First-principles data

According to transition-state theory on r²SCAN+rVV10 (no better than guessing on published processes), the initial uptake of tetrakis(dimethylamido)hafnium after the inhibitor bis(dimethylamino)dimethylsilane (100 Pa; a full layer wherever it stays) on TiN(111) bearing a full monolayer of O on the next N sites, one third of them capped with H, vs. amorphous HfO2 at 6.7 OH/nm² (precursor supplied at 10 Pa) (remark: this method missed its lab check on sticking probabilities; first steps on ideal surfaces, not a film's selectivity; one patch of a glass that a learned potential made; the limits are for a further step that takes 1 s or no time; this approach missed its lab check on selectivity; uptake on HfO2 is rough; uptake on oxidised TiN is rough) has a lower limit of the base-10 logarithm of the rate of uptake on oxidised TiN relative to that on HfO2 at 150 °C of 10.1, a lower limit of the base-10 logarithm of the rate of uptake on oxidised TiN relative to that on HfO2 at 250 °C of 10.3, a lower limit of the base-10 logarithm of the rate of uptake on oxidised TiN relative to that on HfO2 at 350 °C of 10.5, an upper bound of the log10 uptake-rate ratio of oxidised TiN to HfO2 at 150 °C of 15.3, an upper bound of the log10 uptake-rate ratio of oxidised TiN to HfO2 at 250 °C of 14.6 and an upper bound of the log10 uptake-rate ratio of oxidised TiN to HfO2 at 350 °C of 14.1.